Computed values

| compound | space group | case | theory | result |
|---|---|---|---|---|
| Al4 Cu3 La2 Pt1 | P-4m2 | Cd replacing Al (Cd_{Al}) (site 2 of 3), 1 in 16 | HSE06 | N(E) within ~0.4 eV of E_F 0.541 states/eV per atom |
| Ag1 In1 Ni3 | C2/m | - | SevenNet-0 (machine-learned potential) | Voigt–Reuss–Hill shear modulus 29.69 GPa; modulus of elasticity (Hill average) 82.39 GPa; ν_VRH 0.388; longitudinal acoustic velocity (polycrystalline average) 4.185 km s⁻¹; shear sound speed (polycrystalline) 1.793 km s⁻¹; elastic Debye temperature θ_D 248.3 K |